Computed values

Formula, Symmetry, Case, Theory, Remark, Result
Y4SeTe5, "C2/m, No. 12", -, DFT-r2SCAN, -, density of states within about 0.2 eV of the Fermi energy 0.067 states/eV per atom
Sn7S6Se, "R-3, No. 148", -, PET-MAD-S 1.6 (machine-learned potential), -, mean atomic volume 25.3 Å³ per atom
TaTi2Si3C6, "P3m1, No. 156", -, MGGAC, -, reflectivity at 589 nm 32.19 %; real refractive index (589 nm) 3.524; imaginary part of the refractive index at 589 nm 0.568; real refractive index (193 nm) 1.875; imaginary part of the refractive index at 193 nm 1.916
Rb2AlGaS4, C2, -, DFT-PBEsol, -, heat of formation -1.15 eV per atom
AsOF, "P21, No. 4", -, MS-B86bl, -, electron effective mass m* 1.11 m_0
Ti5Pt, Cmmm, +2% uniaxial strain along [010], v2-sregTM, -, computed band gap 0.00 eV
Nb2MoWSe8, "Pm, No. 6", -, HSE06+D3(BJ), -, density of states within about 0.4 eV of the Fermi energy 0.286 states/eV per atom
MoFeIr2, "P4/mmm, No. 123", uniaxial strain ∥ [001]: +1.2%, DFT-r2SCAN, -, mean atomic volume 13.6 Å³ per atom
He, "Fm-3m, No. 225", P = 4.5 GPa, HSE06+D3, doubtful: two programs disagree under rVV10, mean atomic volume 8.2 Å³ per atom
WMoIrRh, Pmmm, -, rev-vdW-DF2, -, mean atomic volume 14.7 Å³ per atom
LiHfPtGa, "F-43m, No. 216", -, DFT-r2SCAN, -, electron effective mass m* 1.73 m_0
ScBiIn2O6, "P-6m2, No. 187", -, DFT-PBEsol, -, hole effective mass (harmonic mean over directions) 1.874 m_0
C8H18N2Te4, "C2/m, No. 12", -0.75% biaxial strain parallel to (100), r2SCAN+D3(BJ), -, hole effective mass (harmonic mean over directions) 1.068 m_0
Ba3Mo2O9, "R-3m, No. 166", -, DFT-r2SCAN, -, elastic stiffness constant C33 164.1 GPa; elastic stiffness constant C44 47.19 GPa; VRH Poisson's ratio 0.267; longitudinal acoustic velocity (polycrystalline average) 5.372 km s⁻¹; polycrystalline transverse sound velocity 3.027 km s⁻¹; Debye characteristic temperature from elastic data 414.8 K
LiSr2AgP2, "Pmmn, No. 59", -, DFT-HSE06, -, computed band gap 1.46 eV
BaV2SnO6, "P4/mmm, No. 123", -, DFT-HSE06, -, net magnetization 0.20 Bohr magnetons per atom